Calculated properties

r2SCAN+rVV10 gives Zn2(TeO3)Cl2 in Pccn, No. 56 a lowest zone-centre optical mode frequency of 15 cm⁻¹, a highest phonon frequency at Γ with the non-analytical term correction of 804 cm⁻¹ and a lowest principal static relative permittivity of 6.97. r2SCAN+rVV10 predicts that RhIrI4Cl2 in C2, No. 5 has a lowest zone-centre optical mode frequency of 58 cm⁻¹ and a highest phonon frequency at Γ with the non-analytical term correction of 288 cm⁻¹. r2SCAN+rVV10 gives Zn2NBr in Pna2_1, No. 33 a lowest zone-centre optical mode frequency of 27 cm⁻¹, a highest phonon frequency at Γ with the non-analytical term correction of 749 cm⁻¹ and a mean infrared-active phonon frequency of 76 cm⁻¹. r2SCAN+rVV10 predicts that CsBi3S5 in Pnma, No. 62 has a lowest zone-centre optical mode frequency of 18 cm⁻¹, a highest phonon frequency at Γ with the non-analytical term correction of 315 cm⁻¹ and a mean infrared-active phonon frequency of 93 cm⁻¹.